First-principles data

When the (010) facet of SnSi3CGe3 [Cm, no. 8] (9.6 Å film) is calculated with PBEsol, the theoretical electronic band gap is 0.0 eV. When rutile magnesium fluoride is calculated with PBE0@PBE, the theoretical electronic band gap is 9.9 eV. Experimentally, MgF2 (P42/mnm) has an optical gap of 11.8 eV (single crystal). We ran r2SCAN on titanium dioxide [P42/nmc, no. 137] and found that its theoretical electronic band gap is 2.8 eV. As measured, TiO2 (anatase, I41/amd) has a band gap of 3.28 eV (commercial powder, 9 m2/g). We ran HSEsol on W2MoSi5Ge [P1] and found that its theoretical electronic band gap is 0.3 eV.